When an inhibitor layer of pyridine (bound by pyridine → pyridine*) on amorphous HfO2 with 6.7 OH per nm² (1.19 nm² cell, 0.8 molecules per nm²) is calculated with r²SCAN+rVV10 (remark: one patch of a glass that a learned potential made; this layer may not form), the van der Waals surface coverage is 0.25, the diameter of the largest gap in the layer is 9.1 Å and the ⟨z_top⟩ of the adsorbed molecules relative to the surface is 1.8 Å.

We ran r²SCAN+rVV10 on an inhibitor layer of C6H6 (bound by C6H6 → C6H5* + ½ H2) on clean molybdenum (110) surface (1.54 nm² surface unit cell, packing density 0.7 molecules/nm²) and found that its van der Waals surface coverage is 0.22, its diameter of the largest gap in the layer is 8.6 Å and its ⟨z_top⟩ of the adsorbed molecules relative to the surface is 2.8 Å.

When a full inhibitor layer of isopropanol (bound by iPrOH → C3H7O* + H*, opening a bond of the surface) on amorphous SiO2 with 4.1 OH/nm² (1.45 nm² surface unit cell, packing density 1.4 molecules/nm²) is calculated with r²SCAN+rVV10 (remark: one more molecule would fit; one patch of a glass that a learned potential made; sensitive to the site; the slab has a lower form; this layer may not form), the van der Waals surface coverage is 0.33, the diameter of the largest gap in the layer is 7.3 Å and the ⟨z_top⟩ of the adsorbed molecules relative to the surface is 3.8 Å.

When an inhibitor layer of octylphosphonic acid (bound by OctPO3H2 → PC8H18O3* + ½ H2) on bare W(110) (1.48 nm² cell, 0.7 molecules per nm²) is calculated with r²SCAN+rVV10, the van der Waals surface coverage is 0.41, the diameter of the largest gap in the layer is 7.2 Å and the ⟨z_top⟩ of the adsorbed molecules relative to the surface is 5.7 Å.

When an inhibitor layer of 1,3-dimethylimidazol-2-ylidene (bound by IMe → C5H7N2* + ½ H2) on clean (100)-oriented TiN surface (1.78 nm² surface unit cell, packing density 0.6 molecules/nm²) is calculated with r²SCAN+rVV10, the van der Waals surface coverage is 0.17, the diameter of the largest gap in the layer is 10.7 Å and the ⟨z_top⟩ of the adsorbed molecules relative to the surface is 5.4 Å.

When an inhibitor layer of benzenethiol (bound by PhSH → C6H5S* + ½ H2) on clean copper (111) surface (1.48 nm² surface unit cell, packing density 0.7 molecules/nm²) is calculated with r²SCAN+rVV10, the van der Waals surface coverage is 0.27, the diameter of the largest gap in the layer is 7.7 Å and the ⟨z_top⟩ of the adsorbed molecules relative to the surface is 3.2 Å.

We ran r²SCAN+rVV10 on an inhibitor layer of CF3COOH (bound by CF3COOH + OH* → C2O2F3* + H2O) on amorphous Al2O3 with 7.2 OH/nm² (1.11 nm² surface unit cell, packing density 0.9 molecules/nm²) (remark: one patch of a glass that a learned potential made; the slab has a lower form) and found that its van der Waals surface coverage is 0.19, its diameter of the largest gap in the layer is 9.0 Å and its ⟨z_top⟩ of the adsorbed molecules relative to the surface is 2.2 Å.

When a full inhibitor layer of aniline (bound by aniline → C6H6N* + H*, opening a bond of the surface) on amorphous Si3N4 with 4.3 F and 4.3 NH per nm² (1.16 nm² cell, 3.4 molecules per nm²) is calculated with r²SCAN+rVV10 (remark: one patch of a glass that a learned potential made; some protons have moved; the slab has a lower form; this layer may not form), the van der Waals surface coverage is 0.86, the diameter of the largest gap in the layer is 1.9 Å and the ⟨z_top⟩ of the adsorbed molecules relative to the surface is 5.0 Å.